Computed values

Ruddlesden-Popper Ba4Zr3O10, (001) film at +2% biaxial strain, space group Cmce by r²SCAN+rVV10 (remark: not checked against measurements) => normalised weight w_O at the valence band edge 0.99, zirconium character of the conduction-band-edge states 0.89, barium character of the conduction-band-edge states 0.07